{"compound": "(0001)-oriented wurtzite Al0.67Sc0.33N between short-circuited titanium-terminated TiN(111) electrodes", "system": "8 cation planes thick, ordered alloy with zigzag chains of the rarer cation, rock-salt TiN strained to fit the film, abrupt single-domain model, with 1 N removed and 1 O added for each outermost cation at its top interface", "method": "PBEsol on r2SCAN+rVV10 geometries", "remark": "not checked against measurements; the electrode is strained by up to 5.6%", "energy difference between the polarities (polarized up minus down) [J/m²]": -1.10}
{"compound": "shorted metal-ferroelectric-metal structure of Pca2_1 ZrO2(001) with Ti-terminated TiN(111) as top and bottom electrodes", "system": "8 cation planes thick, rock-salt TiN strained to fit the film, abrupt single-domain model, polarization counted from cubic fluorite, with 1/2 H added for each outermost cation at its top interface", "method": "RPBE on r2SCAN+rVV10 geometries", "remark": "not checked against measurements", "energy difference between the polarities (polarized up minus down) [J/m²]": -0.13}